Computed values

ordered K0.5Li0.5NbO3 (space group R32)
functional: SevenNet-l3i5 (machine-learned potential)
formation energy per atom: -2.4 eV per atom

CaPdBr6 (space group R-3)
functional: RPBE
formation energy per atom: -1.1 eV per atom

Na2WF4Cl2 (space group P4/mmm)
functional: DFT-PBEsol
remark: doubtful: it includes the strain energy of another functional's geometry
formation energy per atom: -1.7 eV per atom

BiSbSe2 (space group P3m1)
functional: PBE+D3(BJ)
formation energy per atom: -0.3 eV per atom

TaMoS3Se (space group P3m1)
functional: DFT (LDA)
formation energy per atom: -1.0 eV per atom

CdS (cadmium monosulfide) (space group P3121)
functional: DFT (LDA)
remark: doubtful
formation energy per atom: -0.7 eV per atom
observed: CdS (P63mc): formation enthalpy = -161.92 kJ/mol (298 K)

CaZn2PSb (space group P3m1)
functional: DFT (LDA)
remark: doubtful: it includes the strain energy of another functional's geometry
formation energy per atom: -0.5 eV per atom

Pt4GeSi (space group P-6m2)
functional: AM05
remark: doubtful: it includes the strain energy of another functional's geometry
formation energy per atom: -0.4 eV per atom

CdMgAsCl (space group P-6m2)
functional: SevenNet-0 (machine-learned potential)
remark: doubtful: it includes the strain energy of another functional's geometry
formation energy per atom: -0.7 eV per atom

TaSi5C3Ge3 (space group P3m1)
functional: rSCAN
remark: doubtful: it includes the strain energy of another functional's geometry
formation energy per atom: 0.2 eV per atom

Rb2CdSe2O6 (space group R-3m)
functional: revTPSS
formation energy per atom: -1.3 eV per atom

intermetallic Re12Co12Al5 (space group I-43m)
functional: DFT-PBE
formation energy per atom: 0.0 eV per atom

ordered CuCl0.5Br0.5 (space group P3m1)
functional: PET-MAD-S 1.6 (machine-learned potential)
formation energy per atom: -0.5 eV per atom

Ti2V2CN (space group C2/m)
functional: DFT-r2SCAN
formation energy per atom: -1.0 eV per atom

La2TiAl3O9 (lanthanum titanium aluminum oxide) (space group Cmmm)
functional: MACE-MPA-0 (machine-learned potential)
formation energy per atom: -3.1 eV per atom

TaZrN2 (tantalum zirconium nitride) (space group P-6)
functional: MACE-MPA-0 (machine-learned potential)
formation energy per atom: -1.2 eV per atom

NbWS2Se2 (space group Cm)
functional: rev-vdW-DF2
formation energy per atom: -0.9 eV per atom

WMo2N3 (tungsten molybdenum nitride) (space group C2/m)
functional: DFT (LDA)
remark: doubtful: it includes the strain energy of another functional's geometry
formation energy per atom: -1.0 eV per atom

In4NP3 (space group R3m)
functional: DFT-r2SCAN
formation energy per atom: -0.2 eV per atom

Ru2MoSi6 (ruthenium molybdenum silicide) (space group Immm)
functional: DFT-PBE
formation energy per atom: -0.3 eV per atom

HfGeSi (space group C2/c)
functional: PET-OMat-S (machine-learned potential)
formation energy per atom: -0.4 eV per atom

RbLi2Sb (rubidium lithium antimonide) (space group Fm-3m)
functional: SCAN
formation energy per atom: -0.5 eV per atom

HfAuSiP (space group P4/nmm)
functional: PET-OMAD-S (machine-learned potential)
formation energy per atom: -0.5 eV per atom

paraelectric hexagonal yttrium manganate (space group P63/mmc)
functional: DFT-PBEsol
formation energy per atom: -2.7 eV per atom